First-principles data

crystal & case & functional & remark & result \\
\hline
amorphous GeSe network & reaction Ge-Ge + CH3OH → Ge-OCH3 + H-Ge of one molecule with one Ge-Ge bond, mean over 3 typical bonds & PBE0-D3(BJ) on r2SCAN+rVV10 geometries & barely checked against measurements; a learned potential made the glass; probably about 0.2 eV too low, to judge by coupled cluster on molecules; many such bonds gave no path; at some sites the attacked bond doesn't fully break & activation barrier (from the molecule's lowest state beside the bond) 2.12 eV \\
ZrO₂(1̄11) (monoclinic), fluorinated, 18.0 F per nm² & etch step HBr(g) → Br (on 1 Zr) + H (on 1 O), with the surface's Zr-F and Zr-F formed, and O-Zr and Zr-F parted (HBr splitting its H-Br bond, starting over Zr and O), 1.33 nm² cell & r2SCAN+rVV10 & not checked against measurements; a higher saddle may lie on the way; a lower path may exist; the saddle covers only a later part of the step; the surface is metastable, as it has a lower form & activation barrier (from the adsorbed state) 0.91 eV; transition-state energy (relative to the separated reactants) 0.55 eV; overall barrier (largest rise from any state to a later one) 0.91 eV \\
(100) facet of LiF & ligand transfer F* + AlCl3 → Cl* + AlFCl2, which hands Cl to a top Li atom (originally bonded to 5 F), 1.18 nm² cell & RPBE//r2SCAN+rVV10 & r2SCAN+rVV10 missed its lab check on barriers; a higher saddle may lie on the way; a lower path may exist & activation barrier (from the adsorbed state) 1.02 eV; transition-state energy (relative to the separated reactants) 0.08 eV; reverse barrier (from the adsorbed products) 0.65 eV; overall barrier (largest rise from any state to a later one, desorption included) 1.17 eV \\
α-cristobalite SiO2(101) with 4.9 single silanols per nm² & reaction O-H* + AlH3(NMe3) → O-AlH2(NMe3)* + H2 (first ligand exchange), 1.63 nm² cell & r2SCAN+rVV10 & this method missed its lab check on barriers & activation barrier (from the adsorbed state) 0.42 eV; transition-state energy (relative to the separated reactants) -0.37 eV; reverse barrier (from the adsorbed products) 1.74 eV \\
(100)-oriented Si₀.₅Ge₀.₅ with a 2×1 surface whose dimer atoms each carry one Cl & etch step (*Si)SiCl3 + HCl(g) → *SiH + SiCl4(g) (HCl breaking the last Si-Si back bond; once the site has reacted with 2 HCl), at the Si that starts bonded to Cl at 2.04, Cl at 2.04, Cl at 2.04 and Si at 2.38 Å, whose 2.38 Å bond breaks, 1.22 nm² cell & rev-vdW-DF2//r2SCAN+rVV10 & r2SCAN+rVV10 missed its lab check on barriers; a higher saddle may lie on the way; a lower path may exist; includes the strain of a crowded layer; one random arrangement of the alloy & activation barrier (from the adsorbed state) 1.69 eV; transition-state energy (relative to the separated reactants) 1.52 eV; overall barrier (largest rise from any state to a later one, desorption included) 1.69 eV \\
otherwise adsorbate-free Ge(001)-(2×1) & reaction SnH2* → SnH* + H* (decomposition of an adsorbed fragment; the group's H moves to a surface Ge atom that is two bonds from its site) bridging the two atoms of one dimer (Ge and Ge), 2.56 nm² cell & HSE06-D3(BJ)//r2SCAN+rVV10 & r2SCAN+rVV10 missed its lab check on barriers & activation barrier 0.54 eV; reverse barrier 1.56 eV \\
4H-SiC(0001), with one H on each top Si atom & etch step (*C)3Si• + F2(g) → (*C)3SiF + F(g) (the dangling bond taking F from F2), 0.98 nm² cell & r2SCAN+rVV10 & this method missed its lab check on barriers; no saddle was found; on the hexagonally stacked one of this polytype's two terraces; semilocal DFT tends to lower or remove radicals' barriers & activation barrier (from the start of the path) 0.00 eV \\
NH₂/NH-terminated β-Si₃N₄(0001) (6.0 and 6.0 nm⁻², respectively) & reaction N-H* + ScCp3 → N-Sc(C5H5)2* + CpH (first ligand exchange), 1.50 nm² cell & HSE06-D3(BJ)//r2SCAN+rVV10 with a ωB97M-V cluster correction & r2SCAN+rVV10 missed its lab check on barriers & activation barrier (from the adsorbed state) 1.74 eV; transition-state energy (relative to the separated reactants) 0.66 eV; reverse barrier (from the adsorbed products) 1.11 eV; overall barrier (largest rise from any state to a later one, desorption included) 1.74 eV \\